{"formula": "Mn_5 on clean monoclinic HfO2(-111)", "case": "lowest form found, unreacted with the surface", "xc": "r2SCAN+rVV10", "remark": "this method missed its lab check; its magnetic state differs between methods", "binding energy per atom against free atoms (positive if bound) [eV]": 2.16, "energy to split into adsorbed clusters of 3 and 2 atoms [eV]": 1.33}
{"formula": "a 3-atom Sn cluster on bare AlN(10-10)", "case": "lowest form found, unreacted with the surface", "xc": "rev-vdW-DF2", "remark": "the same calculation in r2SCAN+rVV10 missed its lab check; the program warned about an electronic state", "binding energy per atom against free atoms (positive if bound) [eV]": 3.30}
{"formula": "tin cluster (n = 6) on a monolayer WSe2 support", "case": "lowest form found, unreacted with the surface", "xc": "DFT-PBEsol", "remark": "the same calculation in r2SCAN+rVV10 missed its lab check; the program warned about an electronic state", "binding energy per atom against free atoms (positive if bound) [eV]": 2.96}
{"formula": "platinum cluster (n = 3) on a bare TaC(100) substrate", "case": "lowest form found, unreacted with the surface", "xc": "DFT-PBEsol", "remark": "the same calculation in r2SCAN+rVV10 missed its lab check; the program warned about an electronic state", "binding energy per atom against free atoms (positive if bound) [eV]": 5.90}
{"formula": "2-atom Sn cluster on bare distorted cubic TaN(100)", "case": "lowest form found, unreacted with the surface", "xc": "DFT-PBEsol", "remark": "the same calculation in r2SCAN+rVV10 missed its lab check; the program warned about an electronic state; a soft, vacancy-free slab, unlike the real crystal", "binding energy per atom against free atoms (positive if bound) [eV]": 3.64}
{"formula": "2-atom Ni cluster on hydroxylated α-Al2O3(0001), with 15.3 bridging OH per nm²", "case": "lowest form found, unreacted with the surface", "xc": "rev-vdW-DF2", "remark": "the same calculation in r2SCAN+rVV10 missed its lab check; the program warned about an electronic state", "binding energy per atom against free atoms (positive if bound) [eV]": 2.10}
{"formula": "a 2-atom Mo cluster on Si(111), with one CH3 on each top Si atom", "case": "lowest form found, unreacted with the surface", "xc": "HSE06+D3(BJ)//r2SCAN+rVV10", "remark": "the same calculation in r2SCAN+rVV10 missed its lab check; rests on an intact structure that is metastable against reacting with the surface", "binding energy per atom against free atoms (positive if bound) [eV]": 1.47}
{"formula": "clean Ti-terminated TiN(111) surface with an adsorbed Sb_4 cluster", "case": "lowest form found, unreacted with the surface", "xc": "RPBE", "remark": "the same calculation in r2SCAN+rVV10 missed its lab check; the slab's magnetism may be an artefact", "binding energy per atom against free atoms (positive if bound) [eV]": 4.19, "energy to split into adsorbed clusters of 2 and 2 atoms [eV]": 0.13}